Within TASK, a missing Si atom close to the Si<sub>2</sub>N<sub>2</sub>O/Si(001) heterointerface (9.0 Å into the Si from interface 2, at a site bonded to 4 Si) (remark: one site in one model; one charge is only metastable; a nearby site is lower; a lower state of another sort isn't counted; the same calculation in HSE06 missed its lab check) is found to have a (+2/+1) charge transition level above the Si VBM of -0.32 eV. Within G0W0@ωB97X-D3(BJ)//ωB97X-D3(BJ), gaseous Ru(CO)2(tBu-dad) (name: dicarbonyl(1,4-di-tert-butyl-1,4-diazabutadiene)ruthenium) (remark: not checked against measurements; a ground state's spin is unsure) is found to have an E<sub>B</sub> of occupied level 1 (numbered from the HOMO, degenerate levels grouped) of 6.0 eV, an E<sub>B</sub> of occupied level 2 (numbered from the HOMO, degenerate levels grouped) of 7.9 eV, an E<sub>B</sub> of occupied level 3 (numbered from the HOMO, degenerate levels grouped) of 8.5 eV, an E<sub>B</sub> of occupied level 4 (numbered from the HOMO, degenerate levels grouped) of 8.9 eV, an E<sub>B</sub> of occupied level 5 (numbered from the HOMO, degenerate levels grouped) of 9.3 eV and an E<sub>B</sub> of occupied level 6 (numbered from the HOMO, degenerate levels grouped) of 9.4 eV. Within LAK on r2SCAN geometries, an O atom (bonded to 2 In and 2 Zn at 1.94 to 2.17 Å) in indium zinc oxide (amorphous, 1 In per 5 Zn) (defect-free quenched configuration #4) (remark: such values missed their lab check; a learned potential made the glass) is found to have a C_Q (e²qQ/h) of ¹⁷O of -1.06 MHz. A Ga atom (bonded to 4 O; 3.71 Å from the defect) at an O vacancy (charge +2; the missing O was bonded to 3 Ga; nearest metals Ga at 2.0 Å, Ga at 2.5 Å, Ga at 3.1 Å, Ga at 3.5 Å and Ga at 3.5 Å) in amorphous Ga-Zn oxide (Ga:Zn = 2:1) was studied in HSE06 on r2SCAN geometries (remark: such values missed their lab check; a learned potential made the glass; the sign means little, as η is near 1), where its ⁷¹Ga quadrupolar coupling constant C_Q equals 11.1 MHz. Within r2SCAN ΔSCF, a Sr–vacancy defect pair (Sr<sub>La</sub>–V<sub>O</sub>) in A-type lanthanum sesquioxide (charge +1, on the O site with 4 La at 2.37 to 2.45 Å, atom: O with 6 La at 2.51 to 2.83 Å, 5.0 Å from the defect) (remark: such values missed their lab check) is found to have an O 1s core-level shift relative to the same site in the perfect crystal of 0.25 eV, an O 1s core-level binding energy shift relative to the average over O sites in the perfect crystal of -0.01 eV, an initial-state O 1s binding-energy shift with respect to the corresponding site in the pristine crystal of 0.23 eV and a final-state contribution to the O 1s core-level shift relative to the same site in the perfect crystal of 0.02 eV. An In atom (neighbours O at 2.07, 2.09, 2.13, 2.16 and 2.17 Å; nearest metal Zn at 3.21 Å; 2.67 Å from the defect) at interstitial H (charge +1; as a hydroxyl; nearest metals In at 2.7 Å, In at 2.7 Å, In at 2.9 Å, Zn at 3.1 Å and In at 3.1 Å) in amorphous indium gallium zinc oxide with an atomic ratio of In:Ga:Zn = 10:1:1 was studied in r2SCAN (remark: such values missed their lab check, which had only other elements; a learned potential made the glass; the sign means little, as η is near 1), where its C_Q (e²qQ/h) of ¹¹⁵In equals -59 MHz and its quadrupole asymmetry parameter η equals 0.90. Within HSE06, Ga on As's site near the interface of Al2O3 on As-terminated GaAs(001) (9.4 Å into the GaAs from interface 2, the lower As-terminated (001) face of GaAs against Al2O3, at a site bonded to 4 Ga) (remark: one site in one model; shallow levels aren't counted) is found to have a q(E<sub>F</sub> = E<sub>VBM</sub>), GaAs of 0.00 e and a most stable defect charge when the Fermi energy is at the bottom of the GaAs conduction band of -2 e. Within LAK on r2SCAN geometries, an O atom (bonded to 3 Ga; to 1 In and 2 Ga without the defect; 2.79 Å from the defect) at interstitial H (charge -1; as a hydroxyl; nearest metals Ga at 2.3 Å, Ga at 2.5 Å, Ga at 2.5 Å, Ga at 2.6 Å and Ga at 2.7 Å) in amorphous In-Ga-Zn oxide (In:Ga:Zn = 1:4:1) (remark: such values missed their lab check; a learned potential made the glass; it may ionize in a larger cell; metals trap two of the electrons, and in HSE06 such forms are almost never as stable as charge +1) is found to have a C_Q (e²qQ/h) of ¹⁷O of 5.11 MHz. Within ωB97X-D3(BJ), the gas-phase protolysis AlH(CH3)2 + CH3CH2OH → Al(CH3CH2O)(CH3)2 + H2 is found to have a ΔS‡(298 K, 1 bar) relative to separated reactants on the singlet surface of -173.8 J/(mol K) and a zero-point energy correction to the activation enthalpy from separated reactants (singlet pathway) of -1.4 kJ/mol. A top Sn atom (originally bonded to 5 O and 1 F) carrying 2 SCH3 (the surface has 2 F fewer) on fluorinated rutile SnO<sub>2</sub>(110) (9.3 F/nm²) (1.29 nm² surface cell) was studied in r2SCAN+rVV10 (remark: a state may be metastable; sensitive to the slab's thickness), where its Bader partial charge on the tin atom equals 2.15 e, its total Bader charge on the ligands equals -0.48 e, its displacement of the Sn atom away from the surface equals 2.16 Å, its shortest bond length between the Sn atom and the surface equals 2.10 Å and its remaining back-bond count of the Sn atom to the surface equals 2. the Si(CH<sub>3</sub>)(NH<sub>2</sub>)<sub>2</sub>-NHSiH<sub>3</sub> + HF<sub>2</sub>⁻ + NH<sub>4</sub>⁺ reaction (aqueous, Si-N cleavage, SiCN cluster model) (3 additional explicit water molecules, 1 M preassociated etchant, associative pathway) was studied in ωB97M-V/SMD//B3LYP-D4 (remark: this method missed its lab check; probably overstates the barrier, as another protonated group would leave first; another path, with a much lower barrier, may be taken instead; ωB97M-V's Si-N barriers are far below those from measured etch rates), where its gas-phase electronic contribution to the activation free energy at 25 °C equals 91.3 kJ/mol, its continuum solvation term of the activation Gibbs energy ΔG‡ at 25 °C equals -47.2 kJ/mol, its zero-point energy contribution to the Gibbs free energy of activation at 25 °C equals -7.6 kJ/mol, its thermal contribution to the activation enthalpy (excluding zero-point energy) at 25 °C equals -3.5 kJ/mol and its −TΔS‡ at 25 °C equals 6.1 kJ/mol. inward diffusion of O at the Si/Ti-terminated C54-TiSi<sub>2</sub>(131) surface (axes a < b < c, the most weakly bound atom of an adsorbed layer of 9.5 O atoms/nm² (7 per cell), with the others left on the surface, from its most stable site on the surface to that up to 2.15 Å deep) was studied in r2SCAN+rVV10 + harmonic transition-state theory on rescaled rev-vdW-DF2 geometries and vibrations (remark: not checked against measurements), where its rate constant at 200 °C expressed as log₁₀(k/s⁻¹) equals 2.3, its rate constant at 300 °C expressed as log₁₀(k/s⁻¹) equals 4.2 and its rate constant at 400 °C expressed as log₁₀(k/s⁻¹) equals 5.5. Within r2SCAN+rVV10//rev-vdW-DF2, the CH<sub>3</sub>CH<sub>2</sub>OH* → CH<sub>3</sub>CH<sub>2</sub>O* + H* step on the (111) facet of Ir precovered with 1.9 hfac per nm² (1.61 nm² cell, hfac: hexafluoroacetylacetonate) (remark: the same calculation in rev-vdW-DF2 missed its lab check on clean surfaces' barriers) is found to have an intrinsic activation energy of the surface step, from the adsorbed reactant of 1.20 eV and an activation energy of the reverse reaction from the separately adsorbed products of 0.63 eV. Within r2SCAN with HSE06 band edges, a Pd interstitial (Pd<sub>i</sub>) in cubic Al<sub>8</sub>SbAs<sub>7</sub> [F-43m, #216] (chemically ordered alloy, growth conditions giving the lowest formation energy, Δμ(Pd) = -1.31 eV with respect to elemental Pd) (remark: a lower state may be missing; not checked against measurements) is found to have an E<sub>f</sub>(q = +1, E<sub>F</sub> = E<sub>VBM</sub>) of 1.80 eV, an E<sub>f</sub>(q = 0, E<sub>F</sub> = E<sub>VBM</sub>) of 2.10 eV and a formation energy with the Fermi level at midgap of 2.10 eV. Within HSE06-D3(BJ)//r2SCAN+rVV10, the reaction HCl(g) → Cl* + H* (dissociative adsorption) at the two atoms of one dimer (bare As and bare As) on clean InAs(001)-β2(2×4) (the dimer is a top one, 2.96 nm² cell) (remark: r2SCAN+rVV10 missed its lab check on barriers) is found to have a ΔE‡ (from the adsorbed state) of 1.11 eV, a ΔE<sub>TS</sub> with reactants at infinite separation as reference of 0.73 eV and a reverse activation barrier E<sub>a</sub>(rev) of 0.22 eV. Within r2SCAN+rVV10, the reaction Si-O + HBr → Si-Br + H-O of one molecule with one Si-O bond in SiCO glass without hydrogen (carbon content 9 at.%, represented by Si<sub>42</sub>C<sub>10</sub>O<sub>64</sub>) (prior to gas exposure, at one typical 1.63 Å bond between the Si to be attacked (bound to 4 O) and the leaving O (bound to 2 Si, bond angle 134°)) (remark: the glass is a bond-switching model) is found to have a Bader charge on the attacked Si atom of 3.26 e and a net atomic charge of the leaving O from Bader analysis of -1.63 e. A W-on-Ga substitution (W<sub>Ga</sub>) in β-gallium sesquioxide [C2/m, #12] (charge 0, spin 3/2, on the Ga site with 6 O at a mean 2.00 Å, about Cs symmetry, nucleus: Ga with 4 O at 1.83 to 1.87 Å, 3.43 Å from the atom with the most spin, mean of 2 alike) was studied in PBEsol on HSE06 geometries (remark: the isotropic part lacks core polarization), where its A<sub>iso</sub>(⁶⁹Ga) equals 18.1 MHz and its axial hyperfine coupling constant b of ⁶⁹Ga (with A∥ = a + 2b) equals 0.59 MHz. The ligand transfer O* + COF2 → O-COF* + F*, which hands F to a top Si atom (originally bonded to 4 O) on a-SiO<sub>2</sub> carrying 1.4 free OH nm⁻² (1.45 nm² surface cell) was studied in transition-state theory on HSE06-D3(BJ)//r2SCAN+rVV10 (remark: not checked against measurements; one patch of a glass that a learned potential made; the site is in a strained three-membered ring; the surface is metastable, as it has a lower form), where its log10 of the reaction rate per free site (s⁻¹) from the gas at 1 Torr and 150 °C equals -12.1, its log10 of the reaction rate per free site (s⁻¹) from the gas at 1 Torr and 250 °C equals -9.6, its log10 of the reaction rate per free site (s⁻¹) from the gas at 1 Torr and 350 °C equals -7.8, its log10 of the surface reaction rate constant in s⁻¹ at 150 °C, from the adsorbed state equals -4.8, its log10 of the surface reaction rate constant in s⁻¹ at 250 °C, from the adsorbed state equals -1.7 and its log10 of the surface reaction rate constant in s⁻¹ at 350 °C, from the adsorbed state equals 0.4. Within r2SCAN molecular dynamics, the recoil ejection of H from the surface of H-passivated Si(111) (one H per top Si) with 6.9 per nm² of supplementary H (momentum imparted along the outward normal to the topmost atom, H, held to the surface by 1 H-Si bond, 1.15 nm² surface cell at 0 K) (remark: not checked against measurements) is found to have an estimated outward kinetic energy of the ejected H atom after a recoil of 4.243 eV of 0.00 eV, an estimated outward kinetic energy of the ejected H atom after a recoil of 4.476 eV of 0.17 eV and an estimated outward kinetic energy of the ejected H atom after a recoil of 5.652 eV of 1.48 eV. Within r2SCAN on HSE06 geometries, a Mg–Mg defect pair (Mg<sub>Al</sub>–Mg<sub>Al</sub>) in α-aluminum(III) oxide (charge -1, spin 1/2, about C1 symmetry, nucleus: Al with 6 O at 1.83 to 2.01 Å, 1.83 Å from the atom with the most spin) (remark: the isotropic part lacks core polarization) is found to have an isotropic ²⁷Al HFCC of -22.3 MHz and an axial part b of the aluminum-27 hyperfine interaction (A∥ = A<sub>iso</sub> + 2b) of 0.77 MHz. One H2 molecule in amorphous MgAl<sub>2</sub>O<sub>4</sub> network (lowest-energy site in one cell, centered 2.34 Å from the nearest atom of the pristine glass, shortest contact H–O 2.23 Å) was studied in r2SCAN+rVV10 (remark: not checked against measurements; a learned potential made the glass), where its binding energy of the dissolved species in the host (free gas as zero, negative if bound) equals -0.08 eV and its zero-point energy correction to the solution energy equals 0.13 eV. Within RPBE//r2SCAN+rVV10, the removal of one surface atom as Ag(g) on H adsorbed on clean Ag(111), coverage 27.8 nm⁻² (0.86 nm² surface cell) (remark: not checked against measurements; a rebuilt layer, which a real surface needn't reach; an upper bound) is found to have an E<sub>removal</sub> (easiest site found, any ligands from the surface) of 2.33 eV. A Mn–vacancy defect pair (Mn<sub>Ga</sub>–V<sub>Ga</sub>) in wurtzite gallium mononitride (charge -2, spin 3/2, about Cs symmetry, nucleus: Ga with 4 N at 1.94 to 1.95 Å, 3.2 Å from the atom with the most spin, mean of 2 alike, the higher in isotropic coupling's size of 2 such) was studied in DD-PBE0 on HSE06 geometries (remark: may be spin-contaminated), where its ⁶⁹Ga quadrupole coupling constant equals -3.87 MHz and its N↑ − N↓ in the atom's Voronoi cell equals 0.012 electrons. the reaction Sc(Me-amd)3* → Sc(CH3NC(CH3)NCH2)(Me-amd)2* + H* on Al/Sc-terminated Al3Sc(111) precovered with 6.9 H per nm² (2.03 nm² cell, Me-amd: N,N'-dimethylacetamidinate) was studied in RPBE//rev-vdW-DF2 (remark: the layer rearranges into a higher form than its reference, and a lower one may exist; the search may have missed a lower arrangement of the layer), where its TS energy vs. gas-phase reactant equals 2.37 eV.